compound, system, theory, ΔZPE_ads before reaction [eV], change in zero-point energy from the separated reactants to the product [eV]
otherwise hydrogen-terminated Si(001) 2x1 surface, "reaction PH2C(CH3)3(g) → PH2* + C(CH3)3* (dissociative adsorption) at the two atoms of one dimer (bare Si and bare Si), surface supercell of 2.36 nm²", r²SCAN+rVV10, 0.05, 0.00